{"compound": "alpha-Al2O3", "space_group": "R-3c", "system": "Ge_Al–Hf_Al pair, charge +1, spin 1/2, about C3 symmetry, nucleus: Hf with 6 O at 2.03 to 2.06 Å, part of the defect, 2.78 Å from the atom with the most spin", "method": "r2SCAN on HSE06 geometries", "remark": "this charge is never the stable one", "Voronoi atomic spin population ρ [electrons]": 0.021}
{"compound": "diamond cubic Si", "space_group": "Fd-3m", "system": "Ge_Si–Pt_Si pair, total magnetization (μB): 0 for q = +2, 1 for q = +1", "method": "DD-r2SCAN", "remark": "the pair isn't bound at some charges; such values missed their lab check", "vertical PL energy, conduction band electron captured by the defect at q = +2 [eV]": 0.97, "vertical excitation energy from the VBM to the defect level, initial charge state +2 [eV]": 0.18}
{"compound": "amorphous phase of Sc2O3", "system": "one Ne atom", "method": "rev-vdW-DF2 on r2SCAN+rVV10 geometries", "remark": "not checked against measurements; a learned potential made the glass", "E_sol (most stable site, vs. free gas, < 0 if bound, median of 5 cells) [eV]": 0.93}
{"compound": "GeH2(OH)–SeGeH3 + H3O⁺(aq) (Ge–Se acid hydrolysis, GeSe cluster model)", "system": "3 additional explicit H₂O, etchant at 1 mol L⁻¹, associative reaction path", "method": "LC-ωPBE-D3(BJ)/SMD//B3LYP-D4", "remark": "this method missed its lab check; the vibrations don't confirm a saddle; probably too high, as the hydronium must stay beside the bond", "ΔG‡(TS2) with respect to the separated reactants for Ge–O bond formation at 25 °C [kJ/mol]": 102.1}
{"compound": "β-Si3N4", "space_group": "P6_3/m", "system": "P_Si–P_Si pair, total magnetization (μB): 1 for q = -1, 0 for q = -2", "method": "HSE", "remark": "it has rearranged away from the named sites; one charge is never the lowest (negative U)", "mass-weighted displacement ΔQ between charge states -1 and -2 [amu^½ Å]": 2.16, "largest single-atom relaxation between charge states -1 and -2 [Å]": 0.26}
{"compound": "4H-SiC", "space_group": "P63mc", "system": "vanadium (V, which isn't a vacancy) on Si's site next to interstitial H, 4H polytype, charge -2, spin 1, on the quasi-cubic site of Si, about Cs symmetry, nucleus: C with 3 Si at 1.82 to 1.84 Å and 1 V at 2.07 Å, 2.07 Å from the atom with the most spin", "method": "r2SCAN on HSE06 geometries", "remark": "in a test radical the isotropic part was over 25% off the all-electron value", "A_iso(¹³C) [MHz]": -10.3, "axial component b of the carbon-13 hyperfine tensor (A∥ = a + 2b) [MHz]": 0.27}
{"compound": "α-cristobalite SiO2(101) with 4.9 single silanols per nm²", "system": "band of the bend of OH bonded to Si (mixed with the Si-O stretch of OH bonded to Si; motion of the slab's own bonds; one mode per cell) at the reacting site after the step O-MoOCl3* + H2S → O-MoOCl2(SH)* + HCl (earlier: MoOCl4 binds at O-H and loses Cl as HCl), 1.6 nm² cell", "method": "r2SCAN+rVV10", "remark": "the product may have lower forms; less sure, as it couples to atoms that were held", "weight of the assigned motion in the band [%]": 41}
{"compound": "monoclinic HfO2", "space_group": "P21/c", "system": "Nb on Hf's site next to Sc on Hf's site, charge -1, spin 1/2, about C1 symmetry, nucleus: Nb with 7 O at 1.96 to 2.28 Å, part of the defect and with the most spin", "method": "DD-PBE0 on HSE06 geometries", "Voronoi atomic spin population ρ [electrons]": 0.771}
{"compound": "an adlayer of atomic B on Ir(100)", "system": "1.19 nm² cell", "method": "rev-vdW-DF2", "remark": "the surface itself rearranges; may be far too high, as forms that rebuild the surface were set aside", "mean energy of formation per adsorbate from BH3(g) and H2(g) at 19.3 per nm² [eV]": -1.69}
{"compound": "an N vacancy near the interface of Si3N4 on the polar faces of Al0.25Ga0.75N", "system": "1.4 Å into the Al0.25Ga0.75N from interface 1, the metal face, (0001), of Al0.25Ga0.75N against Si3N4", "method": "HSE", "remark": "one site in one model; this method missed its lab check", "thermodynamic charge-state transition energy (+3/+1) from the valence band top of Al0.25Ga0.75N [eV]": 0.65, "thermodynamic charge-state transition energy (+1/0) from the valence band top of Al0.25Ga0.75N [eV]": 3.26, "thermodynamic charge-state transition energy (0/-1) from the valence band top of Al0.25Ga0.75N [eV]": 3.48}
{"compound": "amorphous Ga-Zn mixed oxide with a molar Ga-to-Zn ratio of 1:5", "system": "O atom (bonded to 4 Zn at 1.95 to 2.03 Å) (the higher in coupling of 2 such), non-defective cell, melt-quench realization 7", "method": "r²SCAN", "remark": "such values missed their lab check; a learned potential made the glass", "¹⁷O quadrupolar coupling constant C_Q [MHz]": 2.83, "EFG tensor asymmetry": 0.47}
{"compound": "initially bare Rh(100), after adsorbing 10.5 I per nm²", "system": "reaction 1/2 I2(g) → I(surface), 1.15 nm² cell", "method": "RPBE//r2SCAN+rVV10", "remark": "r2SCAN+rVV10 missed its lab check; a rebuilt layer, which a real surface needn't reach; r2SCAN+rVV10's magnetism here may be an artefact", "coverage-averaged reaction energy, 0 → this coverage [eV]": -0.94, "interval-averaged reaction energy (coverage from 7.0/nm² to the current coverage) [eV]": -0.16}
{"compound": "the aqueous cleavage of the Ge-Si bond of Ge(OH)-Si at a corner of a ten-atom cage cut from silicon and capped with H, as on a (111) face, with Si elsewhere (a cluster model of SiGe) by OH⁻", "system": "3 further explicit waters, etchant at 1 mol/L, associative path", "method": "ωB97M-V/SMD//B3LYP-D4", "remark": "this method missed its lab check", "ΔE_elec of the reactant complex vs. separated reactants [kJ/mol]": -56.6, "electronic energy of TS1 (Ge–O bond formation) relative to the isolated reactants [kJ/mol]": -9.8, "first-intermediate (adduct) electronic energy relative to the free reactants [kJ/mol]": -15.2, "electronic energy of the second intermediate (bond cleaved, new group on the central atom) relative to the separated reactants [kJ/mol]": -0.1, "third-step (H transfer) transition-state electronic energy relative to the reactants at infinite separation [kJ/mol]": 46.2, "electronic energy of the product complex relative to the isolated reactants [kJ/mol]": -40.5}
{"compound": "Si diffusion along the coincidence-site-lattice interface between Rh(111) and O-terminated α-quartz SiO2(0001)", "system": "lattices matched 13:4 by surface cells, in-plane rotation 13.9°, SiO2 lattice strained to fit by -1.5% and -1.5%", "method": "GGA-PBEsol", "remark": "the same calculation in r2SCAN missed its lab check; an idealized interface", "relative energy of substitutional Si, referenced to the most stable Si state there [eV]": 0.00, "relative stability of the Si_Rh–V_Rh pair (energy above the most stable Si state there) [eV]": 2.29}
{"compound": "a-InGaZnO (In:Ga:Zn = 5:1:6)", "system": "O atom (bonded to 2 In and 2 Zn; to 1 In and 3 Zn without the defect; 2.29 Å from the defect) at an O vacancy with one H 2.7 Å away (charge -1; as H on metal; the missing O was bonded to 1 In and 3 Zn; the metals nearest to the vacant site are Zn at 1.6 Å, Zn at 1.8 Å, In at 2.0 Å, Zn at 2.2 Å and Zn at 3.1 Å)", "method": "r²SCAN", "remark": "not checked against measurements; a learned potential made the glass; it may ionize in a larger cell; metals trap two of the electrons, and in HSE06 such forms are almost never as stable as charge +1; without the cell's charged background, about 0.2 eV higher per unit of positive charge; with the core hole its sign may differ", "O 1s BE shift (initial state only) vs. mean O BE of the defect-free film [eV]": -0.55, "O 1s binding energy shift without final-state effects, relative to the same atom in the absence of the defect [eV]": -0.12}
{"compound": "interstitial chlorine in amorphous indium gallium zinc oxide (In:Ga:Zn = 2:2:1)", "system": "mean across sites", "method": "DD-PBE0 + transition-state theory with r2SCAN prefactors", "remark": "a learned potential made the glass; not checked against measurements; a lower hop is often missed; one hop doesn't show how mobile it is", "log₁₀ of the minimum-barrier Cl site-to-site hop rate (per s), charge -1, at 100 °C": -6.7, "log₁₀ of the minimum-barrier Cl site-to-site hop rate (per s), charge -1, at 250 °C": -1.2, "log₁₀ of the minimum-barrier Cl site-to-site hop rate (per s), charge -1, at 400 °C": 1.8}